Simulation summary

According to MACE-MPA-0 (machine-learned potential), Mn substituting for Mg in Ba2MgInGe2 [Pmm2] (1 in 4) has a substitution energy E_sub of 0.79 eV.